Computed values

orthorhombic ordered AlP0.2As0.2Sb0.6(010) slab (Imm2), thickness t = 4.2 Å
functional: HSE06
CBM depth below vacuum: 3.58 eV

MgY2S4 (Cmc21), neutral Mg vacancy, 28-atom cell, from the pure elements
functional: LDA
remark: doubtful: it includes the strain energy of another functional's geometry
formation enthalpy: 5.40 eV

monoclinic TiHf2NbC4 (P2/m), neutral hydrogen interstitial defect, supercell size: 32 atoms
functional: HSE06
N(E) within ~0.4 eV of EF: 0.199 states/eV per atom

Mn2PtNi5 (Pbam)
functional: PBEsol+DMFT
largest persistent d-electron local moment in the paramagnet: 3.554 Bohr magnetons
largest instantaneous d-shell moment m_inst: 3.714 Bohr magnetons

tetragonal ZrTa2Ir9 (P4/mmm), neutral iridium monovacancy (site 2 of 4), supercell size: 24 atoms
functional: r2SCAN
N(E) within ~0.4 eV of EF: 0.579 states/eV per atom

rhombohedral Mg3V2O8 (magnesium orthovanadate) (R-3m), substitutional niobium on the vanadium site, sublattice concentration 1/4
functional: HSE06
computed width of the largest electronic gap close to EF: 4.894 eV
computed HOMO-LUMO energy gap ΔEHL: 4.894 eV
expt.: undoped Mg3V2O8 (Cmce): optical gap = 3.85 eV (fundamental absorption boundary, optical absorption)

trigonal Al2WO6 (P-31m)
functional: PET-OMAD-S (machine-learned potential)
average volume per atom: 9.3 Å3/atom

tetragonal Hf3In4 (P4/mbm), substitutional scandium on the hafnium site (10-fold site), sublattice concentration 1/12
functional: PBEsol
N(E) within ~0.4 eV of EF: 0.662 states/eV per atom

hexagonal TaReSi(10-10) slab (P-62m), thickness t = 17.8 Å
functional: HSE06
work function φ: 4.61 eV

orthorhombic NaCu3ZrSe2S2 (Cmm2)
functional: r2SCAN
average volume per atom: 22.0 Å3/atom

monoclinic Ca3Ga2P4 (C2/c)
functional: SCAN+rVV10
electron effective mass: 0.41 mₑ

monoclinic La6NSe3S2 (C2/m)
functional: r2SCAN
unit-cell parameter a: 7.186 Å
cell length b: 12.43 Å
c lattice constant: 7.323 Å
mass density: 6.168 g/cm^3
mean distance to the closest neighbouring atom: 2.814 Å
β (conventional cell): 109.1 deg

monoclinic Ti3Nb2Ru5(110) slab (P2/m), thickness t = 5.6 Å
functional: HISS
computed band-gap energy: 0.00 eV

τ-manganese aluminum, substitutional antimony on the manganese site, sublattice concentration 1/16
functional: HSE06
remark: doubtful
ΔE_sub: 1.38 eV

YHf5N6 (C2/m), neutral N interstitial, 36-atom cell
functional: HSE06
N(E) within ~0.4 eV of EF: 0.195 states/eV per atom

trigonal MgBeZn2Te4(11-20) slab (P3m1), thickness t = 4.2 Å
functional: PBEsol
surface formation energy: 0.26 J/m2

monoclinic Cu4AgPd2In3Sn2 (Cm)
functional: PET-OMAD-S (machine-learned potential)
average volume per atom: 18.7 Å3/atom

HNiOCl (R3m)
functional: PBEsol+SOC
magnetic moment per atom: 0.50 Bohr magnetons per atom

MgSc2Pt2 (P4/mbm), neutral Pt interstitial, 30-atom cell
functional: r2SCAN
largest displacement of a host atom: 1.370 Å

tetragonal RbNbAsO5Cl (P4/nmm)
functional: HSE06
computed width of the largest electronic gap close to EF: 4.918 eV
computed HOMO-LUMO energy gap ΔEHL: 4.918 eV

hexagonal Cu6InSn (P-6m2), substitutional zinc on the copper site (site 2 of 2), sublattice concentration 1/18
functional: r2SCAN
N(E) within ~0.4 eV of EF: 0.264 states/eV per atom

tetragonal Co2HfSi2 (I4/mmm)
functional: rev-vdW-DF2
N(E) within ~0.4 eV of EF: 0.559 states/eV per atom

orthorhombic HfSnGe2O8 (Cmmm)
functional: PBEsol
frequency of the lowest Γ-point optical mode (negative values denote imaginary frequencies): 83.23 cm⁻¹

SrSnO3 (C2221), N substituting for O (site 1 of 4), 1 in 24
functional: r2SCAN+D3(BJ)
net spin magnetization integrated over the cell: 1 Bohr magnetons
largest atomic spin magnetic moment: 0.687 Bohr magnetons

orthorhombic ordered MoS0.5Te1.5 (Pmn2_1)
functional: r2SCAN+rVV10
average volume per atom: 23.9 Å3/atom

rhombohedral SnBiSe3 (R-3)
functional: EV93
computed band-gap energy: 0.39 eV

tetragonal FePdP (P4/nmm)
functional: PBEsol
remark: without LO-TO splitting
ω_max(Γ): 443 cm⁻¹

Cs2Li2SeS (P-1)
functional: HSE06
average bond length from S to its 2 closest atoms: 2.214 Å

tetragonal Rb2TeBr6 (rubidium hexabromotellurate) (I4/m), (101) surface plane, thickness t = 6.2 Å
functional: MACE-MPA-0+D3(BJ) (machine-learned potential)
surface formation energy: 0.16 J/m2

orthorhombic Sr2Pd4Zn5 (Fmmm), substitutional magnesium on the zinc site (site 3 of 3), sublattice concentration 1/15
functional: r2SCAN
unit-cell parameter a: 5.535 Å
cell length b: 9.813 Å
c lattice constant: 15.94 Å
⟨d⟩ from the doped site to its 6 NNs: 2.675 Å
relative change in volume per atom: 0.911 %

tetragonal BaMnRhP2 (I-4m2), substitutional iron on the manganese site, sublattice concentration 1/5
functional: r2SCAN
N(E) within ~0.4 eV of EF: 0.490 states/eV per atom

orthorhombic LiCaAs(001) slab (Pnma), thickness t = 15.7 Å
functional: HSE06
CBM depth below vacuum: 1.60 eV